compound  space group  system  method  result
LaTmP2S2  Pnma  -  r²SCAN+rVV10  bulk modulus 84 GPa
HfZrSe4  C2/c  -  r²SCAN+rVV10  formation energy -1.53 eV/atom
In3Sb4Se3  P-3m1  -  DFT (r2SCAN)  formation energy -0.39 eV/atom
Be4GeN4  #137  (118) face  DFT (r2SCAN)  surface energy 1.97 J/m2
titanium tungsten carbide (Ti7WC8)  #194  -  DFT (r2SCAN)  volume 10.1 Å³/atom
tungsten rhenium carbide (WReC)  #186  -  DFT (r2SCAN)  bulk modulus 381 GPa
MgHgAl intermetallic  #164  (0001) face  DFT (r2SCAN)  work function 4.25 eV
silver aluminum boride (Ag6Al10B)  #160  -  DFT (r2SCAN)  formation energy 0.04 eV/atom